When MgK₂GeTe₄ (I4̄2m) is calculated with r2SCAN+rVV10, the Ge–Te nearest-neighbor distance is 2.61 Å, the Mg–Te nearest-neighbor distance is 2.82 Å and the K–Te nearest-neighbor distance is 3.56 Å.

When the calcium gold scandium selenide CaAuScSe₃ (P2₁/m) is calculated with r²SCAN, the abs(C_Q) for Sc is 4.17 MHz and the maximum scandium nuclear quadrupole resonance (NQR) frequency is 0.822 MHz.

When the Y-Pd-Au compound Y₄Pd₃Au (Pmm2) is calculated with r²SCAN, the single-crystal elastic constant C44 is 36.7 GPa, the single-crystal elastic constant C55 is 23.2 GPa and the single-crystal elastic constant C66 is 35.4 GPa.

When the La-Au-Bi compound LaAuBi (R3̄m) is calculated with r2SCAN+rVV10, the interband ε_2 at 0.5 eV is 68, the interband ε_2 at 0.75 eV is 38, the interband ε_2 at 1 eV is 32, the interband ε_2 at 1.25 eV is 21, the interband ε_2 at 1.5 eV is 13 and the interband ε_2 at 2 eV is 12.

We ran r²SCAN on Ta2Co2Rh (P4/mbm) and found that its maximum local spin magnetic moment μ_spin within a sphere is 0.56 Bohr magnetons, its average spin splitting within 1 eV below the valence band maximum is 0.047 eV, its mean spin-splitting energy over the first 1 eV of the unoccupied bands is 0.068 eV and its maximum current spin polarization is 26 %.

When the Y-Cu-Al compound Y₅Cu₄Al (P4/mmm) is calculated with r²SCAN, the σ_abs/V for a small spherical nanoparticle in water at λ = 400–700 nm is 22 μm²/μm³ and the σ_abs/V for a small spherical nanoparticle in water at λ = 700–1350 nm is 8.2 μm²/μm³.

When C₄H₁₄Cl₂N₂ (P2₁/c) is calculated with r2SCAN+rVV10, the n-type DOS effective mass is 1.2 m₀, the conduction band effective density of states N_c at 300 K is 3.4e+19 per cm³, the energy distance from the lowest conduction band to the next is 0.43 eV, the m_h* is 2.2 m₀, the m_dh* is 2.6 m₀ and the hole effective density of states (Nv) at 300 K is 1e+20 per cm³.

We ran r2SCAN + spin-orbit coupling on CuNa₅O₂Te (P4/mmm) and found that its valence-band spin splitting Δ_v is 0.00 meV, its valence-band spin-splitting strength α_v is 0.00 eV Å, its conduction-band spin splitting is 0.00 meV and its coefficient α of the linear-in-k spin splitting in the conduction band is 0.00 eV Å.

When the Sc-Zn-In compound Sc₅ZnIn₄ (P4/mmm) is calculated with r²SCAN, the V/N is 21.6 Å³/atom.

When Li₂RbAsI₆ (R3̄) is calculated with r2SCAN+rVV10, the m_h* (ab plane) is 2.2 m₀ and the c-axis hole mass m_h,c is 32 m₀.

When the Ti-Bi compound Ti₂Bi (Cmcm) is calculated with r²SCAN, the V/N is 19.6 Å³/atom.

When the calcium platinum silicide Ca₂PtSi₃ (P6/mmm) is calculated with r²SCAN, the L* (CIELAB colour) is 69, the CIELAB a* (+ red, − green) is -5, the colour coordinate b* is -4 and the metric chroma C*_ab is 6.